1. BaThO3 [Pnma], O vacancy: the study of a defect in DD-RSH-CAM (with r2SCAN's lattice and size correction) anion vacancy donor level below the conduction band minimum (DD-RSH-CAM) 1.91 eV, defect acceptor level above the VBM (DD-RSH-CAM) 6.08 eV, DD-RSH-CAM depth of the defect's deepest level from the nearer band edge 3.23 eV